* Ag₃CrF₇ (Cm): r²SCAN+U Ag-projected ⟨ωph⟩ 94 cm⁻¹, Cr-projected ⟨ωph⟩ 332 cm⁻¹, F-projected ⟨ωph⟩ 264 cm⁻¹
* BaCuSb (P6₃/mmc): r²SCAN+rVV10 Ba-projected ⟨ωph⟩ 84 cm⁻¹, Cu-projected ⟨ωph⟩ 120 cm⁻¹, Sb-projected ⟨ωph⟩ 112 cm⁻¹
* Mg₁₄NiCoO₁₆ (Pmmm): r²SCAN+U Mg-projected ⟨ωph⟩ 349 cm⁻¹, Ni-projected ⟨ωph⟩ 233 cm⁻¹, Co-projected ⟨ωph⟩ 227 cm⁻¹, O-projected ⟨ωph⟩ 446 cm⁻¹
* La2MgIrO6 (P21/c): DFT-r2SCAN La-projected ⟨ωph⟩ 123 cm⁻¹, Mg-projected ⟨ωph⟩ 345 cm⁻¹, Ir-projected ⟨ωph⟩ 191 cm⁻¹, O-projected ⟨ωph⟩ 399 cm⁻¹
* ZnMnCr₄Te₈ (F4̄3m): r²SCAN+rVV10 Zn-projected ⟨ωph⟩ 131 cm⁻¹, Mn-projected ⟨ωph⟩ 166 cm⁻¹, Cr-projected ⟨ωph⟩ 209 cm⁻¹, Te-projected ⟨ωph⟩ 114 cm⁻¹
* ZrMo2O8 (C2/m): r²SCAN+rVV10 Zr-projected ⟨ωph⟩ 207 cm⁻¹, Mo-projected ⟨ωph⟩ 295 cm⁻¹, O-projected ⟨ωph⟩ 430 cm⁻¹
* paramontroseite vanadium(IV) oxide (Pnma): r²SCAN+U V-projected ⟨ωph⟩ 300 cm⁻¹, O-projected ⟨ωph⟩ 459 cm⁻¹
* Cu₃(AsO₄)₂ (cupric arsenate) (P1̄): DFT-r2SCAN Cu-projected ⟨ωph⟩ 200 cm⁻¹, As-projected ⟨ωph⟩ 322 cm⁻¹, O-projected ⟨ωph⟩ 471 cm⁻¹
* CeOs₄P₁₂ (Im3̄): DFT-r2SCAN phonon band centre 289 cm⁻¹, Debye temperature from the mean phonon frequency 554 K, max. phononic bandgap width 47 cm⁻¹, zero-point vibrational energy 53.7 meV atom⁻¹, specific heat at constant volume at 298 K 0.279 J g⁻¹ K⁻¹
* MgTi3N (Pm-3m): DFT-r2SCAN Mg-projected ⟨ωph⟩ 283 cm⁻¹, Ti-projected ⟨ωph⟩ 223 cm⁻¹, N-projected ⟨ωph⟩ 507 cm⁻¹
* CuSbAs₂ (I4̄2d): r²SCAN+rVV10 phonon band centre 151 cm⁻¹, Debye temperature from the mean phonon frequency 289 K, max. phononic bandgap width 0 cm⁻¹, zero-point vibrational energy 28.0 meV atom⁻¹, specific heat at constant volume at 298 K 0.283 J g⁻¹ K⁻¹
* CrBON (Pmc2₁): DFT-r2SCAN Cr-projected ⟨ωph⟩ 264 cm⁻¹, B-projected ⟨ωph⟩ 721 cm⁻¹, O-projected ⟨ωph⟩ 498 cm⁻¹, N-projected ⟨ωph⟩ 700 cm⁻¹
* Ba₃Sr₂CaO₆ (C2/m): DFT-r2SCAN Ba-projected ⟨ωph⟩ 100 cm⁻¹, Sr-projected ⟨ωph⟩ 136 cm⁻¹, Ca-projected ⟨ωph⟩ 187 cm⁻¹, O-projected ⟨ωph⟩ 266 cm⁻¹
* A15 Mo3Ge (Pm-3n): DFT-r2SCAN Mo-projected ⟨ωph⟩ 197 cm⁻¹, Ge-projected ⟨ωph⟩ 195 cm⁻¹
* ZnP₂ (zinc diphosphide) (Pna2₁): DFT-r2SCAN Zn-projected ⟨ωph⟩ 156 cm⁻¹, P-projected ⟨ωph⟩ 320 cm⁻¹
* Ag2CuF6 (P21/c): DFT-r2SCAN phonon band centre 228 cm⁻¹, Debye temperature from the mean phonon frequency 438 K, max. phononic bandgap width 40 cm⁻¹, zero-point vibrational energy 42.4 meV atom⁻¹, specific heat at constant volume at 298 K 0.505 J g⁻¹ K⁻¹